First-principles data

Crystal; Space group; Theory; Energy of formation [eV per atom]
CoSe8Ti4; #12; r²SCAN; -1.2
Co2La3Y; #12; r²SCAN; 0.0
In3MnNi12; #123; r²SCAN; -0.1
AlScSi; #62; r²SCAN; -0.6
Br5CuKSr; #15; r²SCAN+U+rVV10; -1.5
Ge4PtRh; #15; r²SCAN; -0.3
CaSc2Au4In; R-3m; r²SCAN; -0.7
Lu6FeSb2; P-62m; r²SCAN; -0.6
Pt2ScSn; #63; r²SCAN; -1.0
DyFe2Ge2; #139; r²SCAN; -0.5
Br2Cl4Cs2Mo; #139; r²SCAN+U+rVV10; -1.6
Ce2MnSe6Tl2; #12; r²SCAN+rVV10; -1.3